Computed values

At the r2SCAN meta-GGA level, Ni3PdTi4 intermetallic (Cm, #8) shows an average DOS within approximately ±0.4 eV of the Fermi level of 0.964 states/eV per atom.

According to HSE06 hybrid DFT, Cd substituting for Pd in TiPdAu6 (C2/m) (1 in 4) has an average DOS within approximately ±0.4 eV of the Fermi level of 0.390 states/eV per atom.

According to DFT-LDA, a neutral Ni-on-Ru antisite in RuPt2NiAl4 (I4/mmm) (32-atom cell) has an average DOS within approximately ±0.4 eV of the Fermi level of 0.384 states/eV per atom.

According to HSE06 hybrid DFT, a neutral H interstitial in Mg2Ni3In3 (P63/mcm) (32-atom cell) has an average DOS within approximately ±0.4 eV of the Fermi level of 0.240 states/eV per atom.

According to HSE12s, a La substitutional on Sr in SrHgPb intermetallic (Cmc21, #36) (site fraction 1/8) has an average DOS within approximately ±0.4 eV of the Fermi level of 0.293 states/eV per atom.

At the DFT-LDA level, V4SnC2Se (P-6m2) shows an average DOS within approximately ±0.4 eV of the Fermi level of 0.769 states/eV per atom.

According to HSE06 hybrid DFT, an Ag substitutional on Pt in Ca3PtZn3 intermetallic (P-1, #2) (site fraction 1/4) has an average DOS within approximately ±0.4 eV of the Fermi level of 0.505 states/eV per atom.

At the DFT (PBEsol) level, GdPd4In intermetallic (F-43m, #216) shows an average DOS within approximately ±0.4 eV of the Fermi level of 0.575 states/eV per atom, a near-EF spin polarization of -11.83 % and a highest spin magnetic moment among all atomic sites of 6.979 μ_B.

According to DFT (PBEsol), P substituting for As (site 1 of 2) in Sc4As3Te (P63/mmc) (1 in 18) has an average DOS within approximately ±0.4 eV of the Fermi level of 0.289 states/eV per atom.

At the HSE06 hybrid DFT level, a Rb substitutional on Ba in BaMg2AgGa intermetallic (I4mm, #107) (site fraction 1/5) shows an average DOS within approximately ±0.4 eV of the Fermi level of 0.461 states/eV per atom.

At the r²SCAN+rVV10 level, a P substitutional on Se (site 2 of 3) in Pt5Se6Te4 (P-1, #2) (site fraction 1/12) shows an average DOS within approximately ±0.4 eV of the Fermi level of 0.294 states/eV per atom.

According to r2SCAN meta-GGA, a neutral Nb vacancy (next to 1 Al, 12 Co and 3 Nb) in Nb3Co8Al intermetallic (P3m1, #156) (cell size N_atoms = 36) has an average DOS within approximately ±0.4 eV of the Fermi level of 1.005 states/eV per atom, a near-EF spin polarization of -30.24 %, a total magnetic moment per cell of 38.95 μ_B and a highest spin magnetic moment among all atomic sites of 1.832 μ_B.

According to r²SCAN+SOC, a neutral Ti vacancy in TiMoPd6 intermetallic (Pmm2, #25) (cell size N_atoms = 32) has an average DOS within approximately ±0.4 eV of the Fermi level of 0.679 states/eV per atom.

According to DFT (PBEsol), a neutral Ni vacancy (site 3 of 4) in Ca3Ni8In intermetallic (R3m, #160) (cell size N_atoms = 36) has an average DOS within approximately ±0.4 eV of the Fermi level of 0.878 states/eV per atom.

According to DFT-LDA, NbMoSe3Te (P-3m1) has an average DOS within approximately ±0.4 eV of the Fermi level of 0.454 states/eV per atom.

At the HSE06 hybrid DFT level, Sc3Pd2Zn7 intermetallic (C2/m, #12) shows an average DOS within approximately ±0.4 eV of the Fermi level of 0.539 states/eV per atom.